formula  space group  case  method  remark  result  experiment
Hg3Mg3Se5Te  P3m1  -  PET-OMAD-S (machine-learned potential)  without LO-TO splitting  highest phonon wavenumber at q = 0 (without LO–TO splitting) 286 cm-1  -
V2Os  P-3m1  -  HISS+SOC  -  theoretical bandgap 0.0 eV  -
Rh3Sb (rhodium antimonide)  P6_3/mmc  -  MS-B86bl  -  mean density of states in a window of roughly ±0.2 eV centred on EF 0.701 states/eV per atom  -
silica (SiO2)  C222_1  +3% [001] uniaxial strain  PET-MAD-S 1.6 (machine-learned potential)  -  elastic strain energy 2.229 meV atom⁻¹; uniaxial stress (tension positive) 1.453 GPa  -
intermetallic VFeRhPt  Pmmm  -  PET-OMat-S (machine-learned potential)  -  bulk modulus B0 131 GPa  -
ordered CuGaSe1.5S0.5  C2  under 2 GPa  PBEsol  -  atomic volume 20 Å³ per atom  -
intermetallic ScAgGa  Imm2  -  LDA  -  mean density of states in a window of roughly ±0.4 eV centred on EF 0.574 states/eV per atom  -
ordered MgYCuAs1.5P0.5  Cm  -  r²SCAN+D3(BJ)-ATM  -  atomic volume 20 Å³ per atom  -
AgC2Cu2LiY4  I4/mmm  -  r2SCAN  -  density 5.441 g/cm^3; ⟨dNN⟩ 2.389 Å; a 7.039 Å; lattice parameter c 7.656 Å; mean bond length at the Ag site for 22-fold coordination 3.587 Å; mean bond length at the Li site for 22-fold coordination 3.587 Å  -
intermetallic Ir5Ni  P4/mmm  -2% isotropic strain within the (110) plane  r2SCAN  without LO-TO splitting  highest phonon wavenumber at q = 0 (without LO–TO splitting) 277 cm-1  -
intermetallic Sc4Co  I4/m  -0.5% isotropic strain within the (100) plane  HSE06  -  mean density of states in a window of roughly ±0.2 eV centred on EF 0.807 states/eV per atom; elastic strain energy 0.239 meV atom⁻¹; avg. in-plane stress (+ = tension) -0.261 GPa  -
As2BrCClSr2  Cm  -1.5% axial strain along [010] at fixed cross-section  mTASK  -  theoretical Eg^dir 2.019 eV  -
ordered AlAs0.2Sb0.8  Imm2  under 0.5 GPa  PET-MAD-S 1.6 (machine-learned potential)  -  average lattice thermal conductivity at 300 K 28.54 W/m-K; orientation-averaged phonon thermal conductivity at 300 K for isotopically pure material 29.05 W/m-K  -
lithium tetrafluoroaluminate (LiAlF4)  Cmmm  -  HSE06  -  theoretical Eg^dir 10.15 eV  -
Ti3Si4  I4/mmm  -  PBEsol  -  atomic volume 14 Å³ per atom  -
Mg3Mn3Se4Te2  P3m1  -  HSE12  not the ground state  theoretical bandgap 1.7 eV  -
ZrAlC2 (zirconium aluminum carbide)  P4/mmm  -  PET-OMat-S (machine-learned potential)  -  wavenumber of the lowest-lying optical phonon at the Brillouin zone centre (negative if imaginary) 184.4 cm-1  -
intermetallic CoPd3  P4/mmm  +2% isotropic strain within the (001) plane  CHGNet 0.3.0 (machine-learned potential)  without LO-TO splitting  highest phonon wavenumber at q = 0 (without LO–TO splitting) 160 cm-1  -
LaAgSb (lanthanum silver antimonide)  P6_3/mmc  -  PBEsol  without LO-TO splitting  highest phonon wavenumber at q = 0 (without LO–TO splitting) 178 cm-1  -
GeO4Ti  I-4m2  -3.6% isotropic strain within the (110) plane  SG4  -  atomic volume 11 Å³ per atom  -
ScAuTe2 (scandium gold telluride)  R-3m  -  r2SCAN  -  theoretical bandgap 0.5 eV  -
intermetallic Zr3Sn  Pm-3m  -  r2SCAN  -  density 7.311 g/cm^3; ⟨dNN⟩ 3.158 Å; a 4.467 Å; Zr-site bond length averaged over the 12 nearest neighbours 3.158 Å  -
CdPbSe2Te2Zn2  Cm  -  PBEsol  -  atomic volume 27 Å³ per atom  -
HfAgSn  P63mc  -  r2SCAN  -  density 11.07 g/cm^3; ⟨dNN⟩ 2.847 Å; a 4.713 Å; lattice parameter c 6.315 Å; Hf-site bond length averaged over the 14 nearest neighbours 3.148 Å  -
In2CuGa3O6 (indium copper gallium oxide)  C2/m  -3% isotropic strain within the (001) plane  PBEsol  -  atomic volume 12 Å³ per atom  -
Ca2In2S5 (calcium indium sulfide)  P-3m1  +1.6% (0001) biaxial strain, out-of-plane dimension fixed  rVV10  -  wavenumber of the lowest-lying optical phonon at the Brillouin zone centre (negative if imaginary) 29.69 cm-1  -
Mg2Y6Ga3Si (magnesium yttrium gallium silicide)  I4mm  -0.8% isotropic strain within the (001) plane  HISS  -  mean density of states in a window of roughly ±0.4 eV centred on EF 0.460 states/eV per atom; elastic strain energy 1.049 meV atom⁻¹; avg. in-plane stress (+ = tension) -0.755 GPa  -
TaW2B6  R-3m  -1.5% uniaxial strain along [11-20]  HSE06  -  mean density of states in a window of roughly ±0.2 eV centred on EF 0.247 states/eV per atom; elastic strain energy 3.307 meV atom⁻¹; uniaxial stress (tension positive) -8.322 GPa  -
ordered PdIn0.5Al0.5  P4/mmm  -  SevenNet-l3i5 (machine-learned potential)  -  atomic volume 17 Å³ per atom  -
B3 beryllium sulfide  -  -1% isotropic strain within the (110) plane  HSE06  -  density 2.424 g/cm^3; ⟨dNN⟩ 2.085 Å; shortest S–X distance (X in the first shell) 2.085 Å; maximum distance from S to its first-shell neighbors 2.097 Å; strain along the (110) plane normal 0.478 %  unstrained BeS (ZnS type, F-43m): density 2.36 g/cm³
tin monoxide (SnO)  Pca2_1  under 2 GPa  LDA  -  wavenumber of the lowest-lying optical phonon at the Brillouin zone centre (negative if imaginary) 87.42 cm-1  -
intermetallic Pd2CuIn  I4/mmm  -  PBEsol  -  elastic Debye temperature θD 301.0 K  -